- As2Be4O (space group R-3, No. 148): r²SCAN+rVV10 volume 14.8 A^3/atom
- W2O3(BO3)2 (space group R-3c): DFT (r2SCAN) volume 12.0 A^3/atom
- Al2LaZn3 (space group Cmmm, No. 65): DFT (r2SCAN) volume 18.6 A^3/atom
- Cu2Te4W (space group P-42m, No. 111): r²SCAN+rVV10 volume 28.3 A^3/atom